## ordered HgS0.25Se0.5Te0.25 (space group P3m1), in the unit cell of Cd4SSe2Te
PBE0 results
calculated band-gap energy: 0.72 eV